{"formula": "Si-doped Σ13 (510)[001] symmetric tilt GB in fcc Al", "case": "with 0.82 solute atoms per square nanometre", "xc": "DFT (r2SCAN)", "remark": "this method missed its lab check", "segregation energy at the most stable site, relative to the most stable site in bulk Al (negative = bound) [eV]": -0.44}